{"formula": "V₂MoS₆", "sg": "R3̄, no. 148", "case": "+0.8% axial strain in the [112̄0] direction", "xc": "HSE06", "density of states within about 0.2 eV of the Fermi level [states/eV per atom]": 0.459}
{"formula": "SnSiO₄", "sg": "Cmmm, no. 65", "case": "under 10 GPa pressure", "xc": "r²SCAN", "longest distance from O to its first shell of neighbours [Å]": 2.257, "change in volume [%]": -3.504}
{"formula": "InYCO", "sg": "R3̄m, no. 166", "xc": "SOGGA", "volume [Å³/atom]": 15.3}
{"formula": "BiSn₃SbSe₆", "sg": "P312, no. 149", "xc": "LDA+SOC", "remark": "doubtful: it includes the strain energy of another functional's geometry", "energy of mixing from Sn3Sb2Se6 and Sn3Bi2Se6 in the P-31m structure [meV/atom]": 0.959}
{"formula": "Rh₃Sb", "sg": "P6₃/mmc, no. 194", "xc": "MS-B86bl", "volume [Å³/atom]": 15.0}
{"formula": "ScK₂CsP₂O₈", "sg": "P3̄m1, no. 164", "case": "-2.4% axial strain in the [112̄0] direction", "xc": "r²SCAN", "lattice constant a [Å]": 5.491, "lattice constant c [Å]": 7.971, "density [g/cm³]": 3.610, "mean distance to the nearest neighbour [Å]": 1.860, "shortest distance from Sc to its first shell of neighbours [Å]": 2.078, "longest distance from Sc to its first shell of neighbours [Å]": 2.106, "experiment": "unstrained ScK2CsP2O8 (glaserite type, P-3m1): a = 5.484, c = 7.916 Å"}
{"formula": "WMo₃Se₁₂", "sg": "R3̄, no. 148", "xc": "GGA-PBEsol", "calculated band gap [eV]": 0.00}
{"formula": "In₂Sc₂YN₅", "sg": "Cm, no. 8", "xc": "HSE06", "calculated smallest direct gap [eV]": 2.466}
{"formula": "InAlSc₂YN₅", "sg": "Cm, no. 8", "xc": "LDA", "hole mass (harmonic mean over directions) [m_e]": 0.635}
{"formula": "In5PAs4", "sg": "I-4m2", "case": "+1.2% biaxial strain in the (001) plane", "xc": "GFN1-xTB (tight binding)", "volume [Å³/atom]": 28.0}
{"formula": "Zn₂BeHg₂MgS₆", "sg": "Cm, no. 8", "xc": "SevenNet-0 (machine-learned potential)", "bulk modulus [GPa]": 59}
{"formula": "ZnCd₃Se₃Te", "sg": "Pm, no. 6", "xc": "HSE06", "energy of formation [eV/atom]": -0.73}